Calculated properties

At the HSE06-D3(BJ)//r2SCAN+rVV10 level, H2 adsorbed on methyl-modified amorphous SiO2 (SiOCH surrogate, 2.8 Si-CH3 and 1.4 OH groups/nm²) with O-H* converted to O-MoOF3* by MoOF4 through HF elimination (surface cell area 1.45 nm²) (remark: not checked against measurements; one patch of a glass that a learned potential made; the reference surface relaxed to a lower form; the slab may have a lower form) shows a molecular adsorption energy (negative if bound) of -0.11 eV.
At the DFT (r2SCAN) level, a Zn atom (with a share of the trapped electrons; neighbours O at 1.99, 2.02 and 2.03 Å; nearest metal In at 2.55 Å; 5.51 Å from the defect) at interstitial H (charge -1; as a hydroxyl; nearest metals Zn at 2.5 Å, Ga at 2.6 Å, Ga at 2.6 Å, Zn at 2.7 Å and In at 3.0 Å) in amorphous InGaZnO4 (remark: a learned potential made the glass; it may ionize in a larger cell; metals trap two of the electrons, and in HSE06 such forms are almost never as stable as charge +1; includes a lasting rearrangement of the glass) shows a gain of s electrons in the atom's sphere (relative to the same atom without the defect) of 0.08.
At the rev-vdW-DF2//r2SCAN+rVV10 level, HfCl4 adsorbed on a full inhibitor layer of benzaldehyde (bound by benzaldehyde → C7H5O* + ½ H2; 2.5 per nm²), less one molecule per cell, on bare Ru(0001) (1.57 nm² cell) (remark: not checked against measurements) shows a molecular adsorption energy (negative if bound) of -1.28 eV.
According to RPBE ΔSCF on r2SCAN+rVV10 geometries, a C atom (bonded to 2 H and 2 C; C-C 1.52 Å) of intact adsorbed BuSH on Mo(110)-(2×1) with 0.5 ML of O in threefold hollow sites (surface coverage 0.89 nm⁻²) (remark: its lab check passed, but had no case like this; at best metastable, as a reacted form is lower; the hole is probably overscreened in this small cell) has a core-level C 1s binding energy (from the Fermi level, calibrated to one measured line) of 285.02 eV.